Crystal, Space group, Case, Theory, Remark, Work function Φ [eV], measured
InTe, -, "(110) film, about 13 Å thick", PBEsol, -, 4.37, -
W, -, "(111) thin film, ca. 7 Å thick, outermost tungsten exchanged for tantalum", PBEsol, -, 3.71, -
GeBi2Te4, R3m, "sheet, 2 layers", LDA, doubtful, 5.55, -
(001)-oriented rock salt BiLu surface, -, 15.3 Å thick layer, vdW-DF-cx, -, 3.87, -
(110)-oriented NiFeS4 surface, P2/m, 8.1 Å thick layer, optB88-vdW, doubtful, 4.74, -
(010)-oriented Mo3NbTaTi surface, Cmm2, 6.8 Å thick layer, LDA, -, 4.93, -
(11-20)-oriented VBC surface, P-6m2, 4.1 Å thick layer, LDA, -, 5.47, -
Au, Fm-3m, "(001) surface, 6.2 Å film", PBEsol, -, 5.25, "work function = 5.47 eV (fcc, single crystal, (001) face)"
(110)-oriented NaCl-type SnSe surface, -, 19.2 Å thick layer, HSE06, "doubtful: the step to a band edge, which was taken from another method's bands, may not hold here", 4.29, SnSe (Pnma): work function = 3.9 eV
Si5CGe4, R3m, "(11-20) surface, 5.6 Å film", r2SCAN, -, 4.92, -
Ga2Ta3, -, "(100) thin film, ca. 10 Å thick, outermost gallium exchanged for cadmium", PBE, -, 3.91, -
MgAg3, -, "(111) film, about 9 Å thick, with Li for the outermost Ag", PBEsol, -, 3.95, -
AuCuIn, Cmcm, "(001) surface, 6.8 Å film", PBE, -, 4.50, -
(100)-oriented BiGa surface, P4/nmm, 4.7 Å thick layer, MS2, -, 4.14, -
(001)-oriented orthorhombic SnTi3 surface, -, 9.4 Å thick layer, r2SCAN+rVV10, -, 4.39, -
Pt3Al, Pm-3m, "(111) surface, 8.9 Å film", PBEsol, -, 5.28, -
(10-10)-oriented MoTaN2 surface, P-3m1, 7.5 Å thick layer, PBE, -, 4.42, -
(100)-oriented NbTaAsP surface, Imm2, 10.1 Å thick layer, PBE, -, 4.68, -
(010)-oriented GeCSi6 surface, Cm, 7.3 Å thick layer, PBEsol, -, 4.91, -
(0001)-oriented NiRe3 surface, P63/mmc, 6.6 Å thick layer, PBE, -, 5.27, -
TiPtSi, F-43m, "(110) surface, 6.3 Å film", rev-vdW-DF2, -, 4.32, -
(001)-oriented FeB-type ZrSi surface, -, 5.3 Å thick layer, r2SCAN+rVV10, -, 4.03, -
(110)-oriented TaScGe4 surface, F222, 8.9 Å thick layer, PBE, -, 3.83, -
(010)-oriented VTiO4 surface, Cmmm, 13.2 Å thick layer, LDA, -, 5.70, -